Calculated properties

PW6B95-D3(BJ)//ωB97X-D3(BJ) run on pre-reactive complex for gas-phase ligand exchange between MoCl₅ and Al(CH₃)₃ to form Mo(CH₃)Cl₄ and Al(CH₃)₂Cl, doublet (remark: not checked against measurements) finished: enthalpy at 298 K relative to the separated reactants = -38.7 kJ/mol
PBE0-D3(BJ)//ωB97X-D3(BJ) run on the reactant complex of the gas-phase oxidative addition RhCp + CH3CH2I → Rh(C2H5)CpI, triplet (remark: not checked against measurements) finished: enthalpy at 298 K relative to the separated reactants = -100.3 kJ/mol
PBE0-D3(BJ)//ωB97X-D3(BJ) run on product complex of the gas-phase silylation Cu(iPr-amd) + Si2H6 → Cu(SiH3) + SiH3N(C(CH3)(NCH(CH3)2))(CH(CH3)2), singlet; iPr-amd: N,N'-diisopropylacetamidinate (remark: not checked against measurements) finished: enthalpy at 298 K relative to the separated reactants = -170.4 kJ/mol
PBE0-D3(BJ)//ωB97X-D3(BJ) run on reactant complex of the gas-phase oxygen transfer RhCl3 + N2O → RhOCl3 + N2, singlet (remark: not checked against measurements; a ground state's spin is unsure) finished: enthalpy at 298 K relative to the separated reactants = -36.0 kJ/mol
r2SCAN-D4//ωB97X-D3(BJ) run on reactant complex of the gas-phase ligand exchange Ru(EtCp)(dmpd) + AlH3 → RuH(EtCp) + AlH2(dmpd), singlet; dmpd: 2,4-dimethylpentadienyl (remark: not checked against measurements) finished: enthalpy at 298 K relative to the separated reactants = -81.3 kJ/mol
PBE0-D3(BJ)//ωB97X-D3(BJ) run on reactant complex of the gas-phase reaction Si(CH3)3(N(CH3)2) + cyclo[OSiH2OSiH2OSiH2] → Si(CH3)3(OSiH2OSiH2OSiH2N(CH3)2), singlet; second reactant: a molecular model of a siloxane ring of three Si; surface modeled: silica (remark: not checked against measurements) finished: enthalpy at 298 K relative to the separated reactants = -22.5 kJ/mol
r2SCAN-D4//ωB97X-D3(BJ) run on an intermediate of the gas-phase ligand exchange Pt(MeCp)(CH3)3 + Al(CH3)2Cl → Pt(MeCp)(CH3)2Cl + Al(CH3)3, singlet, with both the old and the new bonds (remark: not checked against measurements) finished: enthalpy at 298 K relative to the separated reactants = 24.7 kJ/mol
PW6B95-D3(BJ)//ωB97X-D3(BJ) run on the reactant complex of the gas-phase ligand exchange Al(CH3CH(CH3)O)(CH3)2 + SiH2Cl2 → Al(CH3)2Cl + SiH2ClOCH(CH3)2, singlet (remark: not checked against measurements) finished: enthalpy at 298 K relative to the separated reactants = -56.4 kJ/mol
ωB97M-V//ωB97X-D3(BJ) run on the reactant complex of the gas-phase abstraction Ga(CH3)3 + OH → Ga(CH2)(CH3)2 + H2O, doublet (remark: not checked against measurements) finished: enthalpy at 298 K relative to the separated reactants = -155.4 kJ/mol
ωB97M-V//ωB97X-D3(BJ) run on the reactant complex of the gas-phase addition VOCl3 + BH3 → VH(BH2O)Cl3, singlet (remark: not checked against measurements) finished: enthalpy at 298 K relative to the separated reactants = -56.9 kJ/mol
ωB97M-V//ωB97X-D3(BJ) run on the reactant complex of the gas-phase oxidative addition RhCp + H2O → RhHCp(OH), triplet (remark: not checked against measurements) finished: enthalpy at 298 K relative to the separated reactants = -54.6 kJ/mol
ωB97M-V//ωB97X-D3(BJ) run on reactant complex of the gas-phase ligand exchange Mo(CH2CHCH2)Cp(CO)2 + Al(CH3)3 → Mo(CH2CHCH2)(CH3)(CO)2 + Al(CH3)2Cp, singlet (remark: not checked against measurements) finished: enthalpy at 298 K relative to the separated reactants = -49.2 kJ/mol